First-principles data

At the revTPSS level, BaPbAl4S8 in P422 (remark: doubtful: it includes the strain energy of another functional's geometry) shows an energy of mixing from BaAl2S4 and PbAl2S4 in the P4/nbm structure of 4.939 meV/atom.